Calculated properties

Crystal; Space group; Case; Functional; Computed E_gap [eV]
InGa2As3; Imm2; -; HSEsol; 0.77
In3PAsSb; -; (100)-oriented film, approximately 9 Å in thickness, {100}-oriented in the parent tetragonal frame, bismuth in place of the outermost arsenic; PBE; 0.24
cubic ordered CdTe0.25Se0.75; P-43m, #215; -; PBEsol; 0.41
monoclinic PbGe3SSe3; Pm, #6; -; GW (G0W0 from PBE); 0.77